orthorhombic FeAl3Si2 (100)/tetragonal LaCuOS (101) stack by r2SCAN+rVV10 (remark: this method failed a lab check: work of separation) -> work of separation (WoS) 1.33 J/m²
pyrite-type PdSb2 (100)/rock-salt LiH (100) stack by r2SCAN+rVV10 (remark: this method failed a lab check: work of separation) -> work of separation (WoS) 0.280 J/m²
matlockite-type PbBrF (001)/tetragonal ThOTe (001) stack by r2SCAN+rVV10 -> work of separation (WoS) 0.420 J/m², shortest distance across the interface 3.62 Å, interface dipole 0.0952 eV
hexagonal WC (11-20)/cubic ScPt3 (111) stack by r2SCAN+rVV10 -> work of separation (WoS) 4.90 J/m², shortest distance across the interface 2.18 Å, work function difference (WC minus ScPt3) -0.192 eV
Fm-3m Cu(100) on I4/mmm MoSi2(001) by r2SCAN+rVV10 -> work of separation (WoS) 3.43 J/m², shortest distance across the interface 2.26 Å, work function difference (Cu minus MoSi2) 0.0689 eV
tetragonal MgF2 (110)/tetragonal SnO2 (101) stack, lattice match 4 by r2SCAN+rVV10 -> work of separation (WoS) 1.46 J/m², shortest distance across the interface 1.96 Å, interface dipole -0.152 eV
I4/mmm In(101) on Fm-3m CdF2(111) by r2SCAN+rVV10 (remark: this method failed a lab check: work of separation) -> work of separation (WoS) 0.554 J/m²
rock-salt LiF (100)/rhombohedral NaErS2 (10-14) stack by r2SCAN+rVV10 -> work of separation (WoS) 0.428 J/m², shortest distance across the interface 2.38 Å, interface dipole -1.37 eV